DFT results

* RuAl(110) (clean surface), surface Ru atom (bonded to 6 Al and 4 Ru, and to C and Co of the adsorbate; 0.2 Å above the adsorbate-free surface's top heavy atom; one of 2 alike) beside reacted dicobalt hexacarbonyl tert-butylacetylene (split into C10H9Co2O4 (on Al and Ru), 2 × CO (on Ru) and H (on Ru)), coverage 1.00 per nm²: PBEsol ΔSCF on r²SCAN+rVV10 geometries (remark: its lab check passed, but had no case like this; other products may be lower) binding energy offset of the ruthenium 3d5/2 photoemission peak from the substrate's own peak 0.67 eV
* a-SiO₂ functionalized with OH at 4.1 groups/nm², Ru atom (in a molecule with no bond to the surface; bonded to 10 C) of intact adsorbed (benzene)(1,3-cyclohexadiene)ruthenium, coverage 0.69 per nm²: r²SCAN ΔSCF on r²SCAN+rVV10 geometries (remark: not checked against measurements; one small patch, and a learned potential made the glass; the surface is metastable, as it has a lower form; less sure for a transition metal in a compound) core-level Ru 3d5/2 binding-energy shift (relative to Ru bonded to 10 C in gaseous Ru(C6H6)(chd)) 0.20 eV, initial-state part of the Ru 3d5/2 shift (relative to Ru bonded to 10 C in gaseous Ru(C6H6)(chd)) 0.81 eV, final-state (screening) part of the Ru 3d5/2 shift (relative to Ru bonded to 10 C in gaseous Ru(C6H6)(chd)) -0.61 eV
* pristine Ru(0001), Ru atom (in C8H10O2Ru; bonded to 6 C, and to 2 Ru of the surface) of the adsorbed product of the step Ru(dmbd)(CO)3 → Ru(dmbd)(CO)2* + CO* (dmbd = 2,3-dimethylbutadiene), coverage 0.99 per nm²: RPBE ΔSCF on r²SCAN+rVV10 geometries (remark: not checked against measurements; the product may have lower forms; less sure for a transition metal in a compound) core-level Ru 3d5/2 binding-energy shift (relative to Ru bonded to 7 C in gaseous Ru(dmbd)(CO)3, after adding the adsorbate-free surface's work function) -2.26 eV
* Mo(110), with half a layer of O in threefold hollows (2×1), Ru atom (in C8H8O2Ru; bonded to 4 C, and to O and 3 Mo of the surface) of reacted tricarbonyl(1,3-cyclohexadiene)ruthenium (split into C8H8O2Ru (on Mo and O) and CO (on Mo)), coverage 0.89 per nm²: PBEsol ΔSCF on r²SCAN+rVV10 geometries (remark: not checked against measurements; other products may be lower; less sure for a transition metal in a compound) core-level Ru 3d5/2 binding-energy shift (relative to Ru bonded to 7 C in gaseous Ru(chd)(CO)3, after adding the adsorbate-free surface's work function) -1.93 eV